compound; symmetry; case; method; median energy of optical transitions [eV]
Mg1 Pb1 Sn1 Te3; C2; -; M11; 7.119
Cu3AsS4; I-42m; at 1.5 GPa; r2SCAN; 1.722
In2GaAlN4; Amm2; -1% uniaxial strain along [100]; HSE06+BSE; 6.219
Y2ScGaN4; I-4m2; -; PBEsol; 3.894
Ga1 Li1 Pt1 Zr1; F4̄3m; -; TASK; 3.788
H1 K1 Se1; Cc; -; HSE06+BSE; 5.827
cubic double perovskite Sr₂AlTaO₆; -; -; PBEsol; 8.679
Cd1 Cs2 H1 P1; P2₁/m; -; PBEsol; 3.628